Simulation summary

AMSET without the carriers' screening of phonons (r²SCAN's bands fitted to HSE06's, with spin-orbit coupling) gives Ge2 Li1 Sb1 Te4 (space group R3m) (temperature: 600, bands: hse06, carriers: holes, doping: 19) a fraction of hole scattering due to polar phonons in the pure crystal at 600 K of 87 %, an intrinsic hole–polar-phonon scattering rate at 600 K of 108.4 per ps, a p-type conductivity at p = 10¹⁹ cm⁻³ and 600 K (AMSET) of 48 S/cm and a Seebeck coefficient calculated with AMSET at 600 K and a hole concentration of 10¹⁹ cm⁻³ of 351 μV/K.
AMSET without the carriers' screening of phonons (r²SCAN's bands fitted to HSE06's, with spin-orbit coupling) predicts that Ag2 Al1 In1 O4 (space group P-3m1) has a fraction of hole scattering due to polar phonons in the pure crystal at 600 K of 69 %, a ratio of the maximum p-type power factor along the best axis to the worst-axis power factor at the same carrier concentration (AMSET, 600 K) of 2.6, a (S²σ)_max for hole doping along the highest-PF axis (AMSET, T = 600 K) of 21.3 μW/(cm K²), a p-type conductivity at p = 10¹⁹ cm⁻³ and 600 K (AMSET) of 4 S/cm and a μh (p = 10¹⁹ cm⁻³, 600 K, AMSET) of 3 cm²/Vs.
AMSET without the carriers' screening of phonons (r²SCAN's bands fitted to HSE06's, with spin-orbit coupling) gives Cu2 Hg1 Si1 Te4 (space group I-4) a fraction of hole scattering due to polar phonons in the pure crystal at 600 K of 93 %, a ratio of the maximum p-type power factor along the best axis to the worst-axis power factor at the same carrier concentration (AMSET, 600 K) of 1.1, a (S²σ)_max for hole doping along the highest-PF axis (AMSET, T = 600 K) of 23.2 μW/(cm K²), a p-type conductivity at p = 10¹⁹ cm⁻³ and 600 K (AMSET) of 83 S/cm and a μh (p = 10¹⁹ cm⁻³, 600 K, AMSET) of 52 cm²/Vs.
AMSET without the carriers' screening of phonons (r²SCAN's bands fitted to HSE06's, with spin-orbit coupling) gives Ba1 Mg1 P2 Sr1 (space group Cmc21) a fraction of hole scattering due to polar phonons in the pure crystal at 600 K of 92 %, a ratio of the maximum p-type power factor along the best axis to the worst-axis power factor at the same carrier concentration (AMSET, 600 K) of 3.0, a (S²σ)_max for hole doping along the highest-PF axis (AMSET, T = 600 K) of 8.0 μW/(cm K²), a p-type conductivity at p = 10¹⁹ cm⁻³ and 600 K (AMSET) of 8 S/cm and a μh (p = 10¹⁹ cm⁻³, 600 K, AMSET) of 5 cm²/Vs.
AMSET without the carriers' screening of phonons (r²SCAN's bands fitted to HSE06's, with spin-orbit coupling) predicts that Al2 Au3 Cu1 Ga2 Te8 (space group P2) has a fraction of hole scattering due to polar phonons in the pure crystal at 600 K of 89 %, a ratio of the maximum p-type power factor along the best axis to the worst-axis power factor at the same carrier concentration (AMSET, 600 K) of 6.4, a (S²σ)_max for hole doping along the highest-PF axis (AMSET, T = 600 K) of 30.6 μW/(cm K²), a p-type conductivity at p = 10¹⁹ cm⁻³ and 600 K (AMSET) of 16 S/cm and a μh (p = 10¹⁹ cm⁻³, 600 K, AMSET) of 10 cm²/Vs.
AMSET without the carriers' screening of phonons (r²SCAN's bands fitted to HSE06's, with spin-orbit coupling) predicts that N2 W1 Zn1 (space group P63/mmc) has a fraction of hole scattering due to polar phonons in the pure crystal at 600 K of 99 %, a ratio of the maximum p-type power factor along the best axis to the worst-axis power factor at the same carrier concentration (AMSET, 600 K) of 1.2, a (S²σ)_max for hole doping along the highest-PF axis (AMSET, T = 600 K) of 8.5 μW/(cm K²), a p-type conductivity at p = 10¹⁹ cm⁻³ and 600 K (AMSET) of 30 S/cm and a μh (p = 10¹⁹ cm⁻³, 600 K, AMSET) of 19 cm²/Vs.
AMSET without the carriers' screening of phonons (r²SCAN's bands fitted to HSE06's, with spin-orbit coupling) gives Ga2Te5 (space group Cmc21) (temperature: 600, bands: hse06, carriers: holes, doping: 19) a fraction of hole scattering due to polar phonons in the pure crystal at 600 K of 86 %, an intrinsic hole–polar-phonon scattering rate at 600 K of 176.5 per ps and a Seebeck coefficient calculated with AMSET at 600 K and a hole concentration of 10¹⁹ cm⁻³ of 458 μV/K.
AMSET without the carriers' screening of phonons (r²SCAN's bands fitted to HSE06's, with spin-orbit coupling) predicts that Y2Sc2Te3Se2S2 (space group P2/m) has a fraction of hole scattering due to polar phonons in the pure crystal at 600 K of 79 %, a ratio of the maximum p-type power factor along the best axis to the worst-axis power factor at the same carrier concentration (AMSET, 600 K) of 1000, a (S²σ)_max for hole doping along the highest-PF axis (AMSET, T = 600 K) of 11.7 μW/(cm K²), a p-type conductivity at p = 10¹⁹ cm⁻³ and 600 K (AMSET) of 9 S/cm and a μh (p = 10¹⁹ cm⁻³, 600 K, AMSET) of 5 cm²/Vs.